PW91 gives GeSi3O8 in P-4 (+1% biaxial strain in the (001) plane) an energy relative to the unstrained structure of 0.356 meV atom⁻¹ and an average in-plane stress (σ_xx + σ_yy)/2 (tensile > 0) of 0.412 GPa.